| Compound | Symmetry | Method | Remark | Magnetization M [μ_B/atom] |
|---|---|---|---|---|
| ordered inverse spinel Mg2TiO4 | - | r2SCAN | - | 0.00 |
| Rh4 Sb1 Sn1 | Cmcm, orthorhombic | r2SCAN | - | 0.00 |
| Ge5 Te6 | C2/m, monoclinic | r2SCAN | - | 0.00 |
| O48 Sr16 Ta7 V1 Y8 | I4/m, tetragonal | r2SCAN | - | 0.00 |
| Cu7 Ga3 La2 | P2/m, monoclinic | r2SCAN | - | 0.00 |
| Ag1 Rh2 S4 | Fd-3m, cubic | r2SCAN | - | 0.00 |
| Ag3BiSe4 | I-42m | r2SCAN+rVV10 | - | 0.00 |
| Ba1 Cu2 O2 | I41/amd, tetragonal | r2SCAN+U | - | 0.00 |
| Pb1 Pt1 Te1 | P213, cubic | r2SCAN+rVV10 | - | 0.00 |
| Mo1 Nb17 O36 Ti6 | P1, triclinic | r2SCANh | the magnetic order is undecided | 0.02 |
| C1 Y3 | P-3m1, trigonal | vdW-DF3-opt2 | - | 0.00 |
| Cd2 Ge2 P3 Sb1 | C2, monoclinic | r2SCAN+rVV10 | - | 0.00 |
| Ba2 Ga1 Pd1 | R3m, rhombohedral | rev-vdW-DF2 | - | 0.00 |
| anti-Th3P4-type La4Sb3 | - | PBEsol | - | 0.00 |
| Cs1 Li7 O14 P4 | P-1, triclinic | r2SCAN | - | 0.00 |
| Al3 Co1 O6 | R3, rhombohedral | r2SCAN+U | - | 0.00 |
| ordered Ta2Se0.5S0.5 | P4/nmm, tetragonal | rev-vdW-DF2 | - | 0.00 |
| Cd11 Hg12 Ni1 O24 | C2/m, monoclinic | r2SCAN | the magnetic order is undecided | 0.04 |
| Ac1 Bi1 Te1 | I4/mmm, tetragonal | r2SCAN+rVV10 | - | 0.00 |
| Bi4 In1 Se7 | P-3m1, trigonal | r2SCAN+rVV10 | - | 0.00 |
| Bi1 Br1 O3 Ti1 | C2/m, monoclinic | HSE06 | - | 0.00 |
| Cu2 S2 Se1 Si1 | Imm2, orthorhombic | r2SCAN | - | 0.00 |
| As4 Mo5 | I4/m, tetragonal | r2SCAN+rVV10 | - | 0.00 |
| As1 Rh1 Tb1 | Pnma, orthorhombic | r2SCAN | 4f moments left out | 0.00 |